Simulation summary

compound  symmetry  case  functional  result
Ba2Ag2S2Se  C2/m  -  rev-vdW-DF2  theoretical smallest direct gap 1.053 eV
YAu4Zn3  R-3m  (10-10) surface, 6.4 Å film  HSE06  theoretical band gap 0.0 eV